DFT results

| Formula | Space group | Case | lab value | Functional | Remark | Result |
|---|---|---|---|---|---|---|
| WC | P63mc | - | - | GGA-PBE | - | density of states N(E) averaged over approximately EF ± 0.2 eV 0.424 states/eV per atom |
| TaVS5 | Pm, monoclinic | at 0.5 GPa | - | SCAN | - | density of states N(E) averaged over approximately EF ± 0.2 eV 0.430 states/eV per atom |
| ordered NiSi0.25Ge0.75 | Pm, monoclinic | - | - | DFT-LDA | - | density of states N(E) averaged over approximately EF ± 0.2 eV 0.294 states/eV per atom |
| CsCl-type YZn | - | under biaxial strain of -1% in the (111) plane | - | r2SCAN meta-GGA | - | density of states N(E) averaged over approximately EF ± 0.2 eV 0.922 states/eV per atom; average vF 3.714 10⁵ m/s; energy difference ΔE with respect to the unstrained lattice 2.090 meV/atom; average in-plane stress (tensile positive) -1.524 GPa |
| NiAs-type chromium antimonide | P6_3/mmc, hexagonal | - | ordered moment 2.8 μB (NiAs type, for Cr, neutron diffraction) | GGA-PBE | - | density of states N(E) averaged over approximately EF ± 0.2 eV 0.505 states/eV per atom; average vF 4.975 10⁵ m/s; spin polarisation near the Fermi level 32.96 %; largest single-site spin moment (m_max) 3.323 μ_B |
| K2PbClF6 | Fm-3m, cubic | - | - | rev-vdW-DF2 | - | density of states N(E) averaged over approximately EF ± 0.2 eV 0.907 states/eV per atom |
| HfTi3 | P-6m2 | - | - | r2SCAN meta-GGA | - | density of states N(E) averaged over approximately EF ± 0.2 eV 0.864 states/eV per atom; average vF 3.011 10⁵ m/s |
| TaHf4C2N3 | R-3m, rhombohedral | under biaxial strain of +2.4% in the (0001) plane | - | TPSS | - | density of states N(E) averaged over approximately EF ± 0.2 eV 0.283 states/eV per atom |
| HCoSe2 | Cmcm | - | - | r2SCAN meta-GGA | - | density of states N(E) averaged over approximately EF ± 0.2 eV 0.282 states/eV per atom |
| AgCuPdSn | Pm, monoclinic | - | - | WC | - | density of states N(E) averaged over approximately EF ± 0.2 eV 0.366 states/eV per atom |
| Sn2GeC | P-4m2 | at 4 GPa | - | PBE+D3 | - | density of states N(E) averaged over approximately EF ± 0.2 eV 0.171 states/eV per atom; average vF 3.873 10⁵ m/s |
| CuCrTe2 | P-4m2 | +2% uniaxial strain along [100], other dimensions held | - | GGA-PBEsol | - | density of states N(E) averaged over approximately EF ± 0.2 eV 0.499 states/eV per atom; spin polarisation near the Fermi level 99.29 %; largest single-site spin moment (m_max) 3.176 μ_B; energy difference ΔE with respect to the unstrained lattice 2.353 meV/atom; uniaxial normal stress (compression negative) 1.516 GPa |
| Ni3Ga2Sn2 | Cm, monoclinic | uniaxially strained by -1% along [100] | - | DFT-LDA | - | density of states N(E) averaged over approximately EF ± 0.2 eV 0.453 states/eV per atom; energy difference ΔE with respect to the unstrained lattice 0.471 meV/atom; uniaxial normal stress (compression negative) -0.861 GPa |
| L12 lanthanum tristannide | - | uniaxially strained by +0.75% along [001] | - | GGA-PBEsol | doubtful | density of states N(E) averaged over approximately EF ± 0.2 eV 0.593 states/eV per atom |
| IrWO5 | Amm2, orthorhombic | - | - | GGA-PBEsol | - | density of states N(E) averaged over approximately EF ± 0.2 eV 0.236 states/eV per atom |
| Na5NiSO2 | P4/mmm, tetragonal | - | - | DFT-LDA | doubtful: the average over energy may be far from the value at the Fermi level itself, and can even change the other way | density of states N(E) averaged over approximately EF ± 0.2 eV 0.611 states/eV per atom |
| FePdPt2 | I4/mmm, tetragonal | - | - | GGA-PBEsol | - | density of states N(E) averaged over approximately EF ± 0.2 eV 0.935 states/eV per atom; average vF 3.228 10⁵ m/s; spin polarisation near the Fermi level -7.22 %; largest single-site spin moment (m_max) 3.118 μ_B |
| TaVSe2 | R-3m, rhombohedral | lattice parameters set to TaVS2 values | - | GGA-PBEsol | - | density of states N(E) averaged over approximately EF ± 0.2 eV 1.023 states/eV per atom; average vF 3.579 10⁵ m/s |
| TiFeAs | P-62m, hexagonal | - | - | GGA-PBEsol | - | density of states N(E) averaged over approximately EF ± 0.2 eV 0.642 states/eV per atom; spin polarisation near the Fermi level -24.87 %; largest single-site spin moment (m_max) 1.299 μ_B |
| Ti2Zr2MoC5 | R3m | - | - | WC | - | density of states N(E) averaged over approximately EF ± 0.2 eV 0.259 states/eV per atom |
| B2 nickel monoaluminide | - | at 2 GPa | - | GGA-PBEsol | - | density of states N(E) averaged over approximately EF ± 0.2 eV 0.402 states/eV per atom; average vF 7.519 10⁵ m/s; direction-averaged ωp 7.313 eV; direction-averaged ρλ 7.200 10⁻¹⁶ Ω m² |
| SnPt2Se6 | P-3m1, trigonal | - | - | GGA-PBE | - | density of states N(E) averaged over approximately EF ± 0.2 eV 0.169 states/eV per atom |
| IrPt | R-3m, rhombohedral | - | - | GGA-PBE | - | density of states N(E) averaged over approximately EF ± 0.2 eV 1.387 states/eV per atom; average vF 4.646 10⁵ m/s |
| Al | Im-3m | - | - | PBEsol+D3(BJ) | - | density of states N(E) averaged over approximately EF ± 0.2 eV 0.406 states/eV per atom; energy per atom referenced to the P63/mmc structure 89.49 meV/atom |
| CoRuNi2Ge4 | Pm, monoclinic | uniaxially strained by +2.4% along [010] | - | GGA-PBE | - | density of states N(E) averaged over approximately EF ± 0.2 eV 0.373 states/eV per atom |
| TaMoS3Se | P3m1, trigonal | under biaxial strain of +1% in the (0001) plane | - | rev-vdW-DF2 | - | density of states N(E) averaged over approximately EF ± 0.2 eV 0.449 states/eV per atom |
| Ti2TaNbRu4 | P4/mmm | +1.6% biaxial strain in the (001) plane | - | GGA-PBEsol | doubtful | density of states N(E) averaged over approximately EF ± 0.2 eV 0.799 states/eV per atom; energy difference ΔE with respect to the unstrained lattice 6.441 meV/atom |
| GeGa2Te4 | - | nanosheet | - | GGA-PBE | - | density of states N(E) averaged over approximately EF ± 0.2 eV 0.196 states/eV per atom |
| Th2SbN2 | I4/mmm, tetragonal | at 2 GPa | - | GGA-PBEsol | - | density of states N(E) averaged over approximately EF ± 0.2 eV 0.246 states/eV per atom |
| Ag3CuNi2Sn2 | Pm | +2% uniaxial strain along [001], other dimensions held | - | GGA-PBEsol | doubtful: the average over energy may be far from the value at the Fermi level itself, and can even change the other way | density of states N(E) averaged over approximately EF ± 0.2 eV 0.449 states/eV per atom |
| Pd6Ge2Si | P-6, hexagonal | under biaxial strain of -3.6% in the (0001) plane | - | rSCAN | - | density of states N(E) averaged over approximately EF ± 0.2 eV 0.224 states/eV per atom |
| Mo2Ru3Ag3 | Amm2 | +1.8% shear strain between [001] and [010] | - | GGA-PBE | - | density of states N(E) averaged over approximately EF ± 0.2 eV 0.670 states/eV per atom |